According to r2SCAN+D3(BJ), HfTaS2Se2 (C2/m, monoclinic) has an E_form of -1.4 eV atom⁻¹.
At the r2SCAN level, MgHgZn2Te2Se2 (C2, monoclinic) shows an E_form of -0.7 eV atom⁻¹.
According to PBEsol, FrKI2 (R-3m) has an E_form of -1.6 eV atom⁻¹.
According to MACE-MPA-0 (machine-learned potential), potassium zinc phosphide (K4ZnP2) (R-3m, rhombohedral) has an E_form of -0.4 eV atom⁻¹.
According to LDA, Sc4GeTe4 (C2/m, monoclinic) (remark: doubtful: it includes the strain energy of another functional's geometry) has an E_form of -1.2 eV atom⁻¹.
At the r2SCAN+D4 level, Bi2Sb3GaTe9 (Cm, monoclinic) shows an E_form of -0.2 eV atom⁻¹.
According to MS1, Rh2CoSn intermetallic (I4/mmm, tetragonal) (remark: doubtful: it includes the strain energy of another functional's geometry) has an E_form of -0.4 eV atom⁻¹.
At the r2SCAN level, Ti3Pt3Ge2Si (Imm2, orthorhombic) shows an E_form of -1.0 eV atom⁻¹.
At the LDA level, V8Ga4BC3 (R3m, rhombohedral) (remark: doubtful: it includes the strain energy of another functional's geometry) shows an E_form of -0.5 eV atom⁻¹.
At the PET-OMat-S+D3(BJ) (machine-learned potential) level, hafnium zirconium selenide (HfZr4Se10) (C2/m, monoclinic) shows an E_form of -1.3 eV atom⁻¹.
At the HSE06 level, Sn2TiTe2Se4 (C2/m) (remark: doubtful: it includes the strain energy of another functional's geometry) shows an E_form of -0.5 eV atom⁻¹.
According to PBEsol, YTi2Ir2 intermetallic (I4/mmm, tetragonal) has an E_form of -0.8 eV atom⁻¹.
At the TM level, strontium tin selenide (Sr5SnSe6) (C2/m, monoclinic) (remark: doubtful: it includes the strain energy of another functional's geometry) shows an E_form of -1.8 eV atom⁻¹.
According to LDA, a sheet of Ga2TeSe (C2/m) (1 layer) (remark: doubtful: it includes the strain energy of another functional's geometry) has an E_form of -0.4 eV atom⁻¹.
According to rVV10, CuAlTe2 (Pm) has an E_form of -0.2 eV atom⁻¹.
According to r2SCAN-L, Sc5Ru4Au (P4/mmm) (remark: doubtful: it includes the strain energy of another functional's geometry) has an E_form of -0.7 eV atom⁻¹.